With hybrid DFT (HSE06), we obtain for RbAsS2 (space group Cc) a calculated Eg^dir of 2.82 eV.
With rev-vdW-DF2, we obtain for LiAlC2N4 (space group C2/m) a heat of formation of -0.60 eV/atom.
With DD-r2SCANH with spin-orbit coupling, we obtain for SnBrF3 (space group P4/nmm) a DD-r²SCANH direct–fundamental gap difference Eg,dir − Eg of 0.00 eV.
Calculations on RbGeF3 (space group Amm2) with DFT (r2SCAN) yield a volume of 18.9 A^3/atom.